single-electron reduction of the [WOF4(H2O)]⁻ anion to the [WF4(OH)2]²⁻ dianion in aqueous solution by ωB97M-V/SMD//B3LYP-D4 with no outer waters and a literature proton hydration energy (remark: this method missed its lab check; the method's mean absolute error on like measurements is 0.49 V) -> E⁰ vs. standard hydrogen electrode -1.21 V
monoclinic hafnia, sulfur–hydrogen complex (S_O–H_i), charge 0, spin 1/2, on the O site with 3 Hf at a mean 2.08 Å, about C1 symmetry, nucleus: O with 3 Hf at 2.08 to 2.12 Å, 4.16 Å from the atom with the most spin by DD-PBE0 on HSE06 geometries (remark: this charge is never the stable one) -> isotropic hyperfine parameter a for ¹⁷O -14.6 MHz, anisotropic ¹⁷O hyperfine coupling constant b (A∥ = a + 2b) -4.44 MHz, quadrupolar coupling constant χ of oxygen-17 -1.28 MHz, atomic spin population (Voronoi partitioning) 0.029 electrons
gaseous Hf(CF3)(OMe)3, name: trimethoxo(trifluoromethyl)hafnium by G0W0@ωB97X-D3(BJ)//ωB97X-D3(BJ) (remark: not checked against measurements) -> EB of occupied level 7 (numbered from the HOMO, degenerate levels grouped) 15.6 eV, EB of occupied level 8 (numbered from the HOMO, degenerate levels grouped) 15.6 eV, EB of occupied level 9 (numbered from the HOMO, degenerate levels grouped) 15.7 eV, EB of occupied level 10 (numbered from the HOMO, degenerate levels grouped) 16.0 eV, EB of occupied level 11 (numbered from the HOMO, degenerate levels grouped) 17.8 eV, EB of occupied level 12 (numbered from the HOMO, degenerate levels grouped) 18.6 eV
α-cristobalite SiO2(101) with 4.9 single silanols per nm², band of the Si-O stretch of OH bonded to Hf and Si (one mode per cell) at the reacting site before the step O-HfCl3* + NH3 → O-HfCl2(NH2)* + HCl (earlier: HfCl4 binds at O-H and loses Cl as HCl), 1.6 nm² cell by r²SCAN+rVV10 (remark: such values missed their lab check in r2SCAN+rVV10; less sure, as it couples to atoms that were held) -> harmonic frequency ω 830 cm⁻¹, harmonic vibrational frequency upon H-to-D isotopic substitution 808 cm⁻¹
MoC (molybdenum monocarbide) (space group P-6m2), vanadium in an interstitial position by PBEsol on r²SCAN geometries (remark: not checked against measurements) -> heat of solution of V from bulk vanadium 6.28 eV
amorphous In-Ga-Zn oxide (In:Ga:Zn = 4:1:1), 16 O atoms (those within 4 Å of the defect) at an O vacancy with one H 2.9 Å away (charge -1; as H on metal; the missing O was bonded to 3 In and 1 Zn; the metals nearest to the vacant site are In at 1.9 Å, In at 2.1 Å, Zn at 2.2 Å, In at 2.2 Å and In at 3.6 Å) by r2SCAN (remark: not checked against measurements; a learned potential made the glass; it may ionize in a larger cell; metals trap two of the electrons, and in HSE06 such forms are almost never as stable as charge +1; without the cell's charged background, about 0.2 eV higher per unit of positive charge) -> mean initial-state ΔEB(O 1s) relative to the same atoms with no defect -0.06 eV
gas-phase ligand-exchange reaction NbH2F3 + SiH4 → NbH3F2 + SiH3F by ωB97X-D3(BJ) -> reaction entropy ΔSr (298 K, 1 bar) 13.3 J/(mol K), ΔZPE of reaction 0.7 kJ mol⁻¹
amorphous In-Ga-Zn-O (In:Ga:Zn = 2:1:1), In atom (bonded to 6 O; 2.45 Å from the defect) at interstitial H (charge +1; as a hydroxyl; nearest metals In at 2.5 Å, In at 2.5 Å, Ga at 2.5 Å, Ga at 2.5 Å and In at 2.9 Å) by HSE06 on r²SCAN geometries (remark: such values missed their lab check, which had only other elements; a learned potential made the glass) -> ¹¹⁵In quadrupolar coupling constant C_Q -122 MHz
tetragonal (P42/nmc) ZrO2 with Al on 12.5% of the cation sites and compensating vacancies on 3.12% of the O sites, with the dopants filling adjacent cation planes in turn, normal to the polar phase's c axis, stress-free, Zr28Al4O62 cell by PBEsol (remark: the same calculation in r2SCAN+rVV10 missed its lab check; the polar phase is strongly distorted) -> E − E_Pca2_1 -15.0 meV per formula unit
hydroxylated m-ZrO2(-111) slab with 4.5 bridge-bonded OH per nm² of surface, surface Zr atom (bonded to 6 O, and to Br of the adsorbate; 1.5 Å below the adsorbate-free surface's top heavy atom; one of 2 alike) beside the adsorbed product of the step O-H* + ZrBr4 → O-ZrBr3* + HBr, surface concentration Γ = 0.75 nm⁻² by r²SCAN ΔSCF on r²SCAN+rVV10 geometries (remark: its lab check passed, but had no case like this; the product may have lower forms; less sure for a transition metal in a compound) -> Zr 3d5/2 binding energy shift relative to the substrate peak -0.19 eV, Zr 3d5/2 initial-state shift vs. the substrate line -0.19 eV, final-state contribution to the Zr 3d5/2 core-level shift relative to the substrate peak 0.00 eV
amorphous phase of Si2N2O, reaction Si-N + H2S → Si-SH + H-N of one molecule with one Si-N bond, a single 1.73 Å bond taken as typical, Si under attack has 1 Si–O and 3 Si–N bonds, leaving N bridges 3 Si with angles of 108° and 111° to the attacked bond by r²SCAN+rVV10 (remark: a learned potential made the glass) -> ZPE(pre-reaction complex) − ZPE(free molecule) − ZPE(empty glass) 0.10 eV
amorphous In-Ga-Zn-O (In:Ga:Zn = 1:1:2), In atom (with a share of the trapped electrons; neighbours O at 2.14, 2.20, 2.31 and 2.34 Å; nearest metal Zn at 2.75 Å; 1.69 Å from the defect) at an O vacancy with one H 4.3 Å away (charge -1; as H on metal; the missing O was bonded to 2 In and 2 Zn; the metals nearest to the vacant site are In at 1.7 Å, Zn at 1.9 Å, Zn at 2.0 Å, Zn at 2.6 Å and Zn at 3.3 Å) by LAK on r²SCAN geometries (remark: such values missed their lab check, which had only other elements; a learned potential made the glass; it may ionize in a larger cell; metals trap two of the electrons, and in HSE06 such forms are almost never as stable as charge +1; includes a lasting rearrangement of the glass; the sign means little, as η is near 1) -> ¹¹⁵In quadrupolar coupling constant C_Q -162 MHz, ηQ 0.90